Formula & Case & Functional & Remark & Result \\
\hline
bare TiN(100) slab & reaction BuCN → C5H8N* + H* (by C-H scission, on the surface's metal atoms; BuCN = pentanenitrile), in-plane cell area 1.16 nm², pressure of the gas 10 Pa & transition-state theory on r²SCAN+rVV10 & this method missed its lab check on sticking probabilities; assumes that the H is carried off & log10 of the net rate per site in s⁻¹, ignoring competing reactions (150 °C) -3.2; log10 of the net rate per site in s⁻¹, ignoring competing reactions (250 °C) -2.7; log10 of the net rate per site in s⁻¹, ignoring competing reactions (350 °C) -2.4; log10 of the net rate per site in s⁻¹, ignoring competing reactions (450 °C) -2.1 \\
Ba-substituted perovskite SrTiO$_{3}$ (6 Ba on Sr sites per 8 formula units) & Cm (No. 8), one SQS, σ$_{ij}$ = 0 & DD-PBE0 on r²SCAN+rVV10 geometries & not checked against measurements & calculated band gap 3.72 eV \\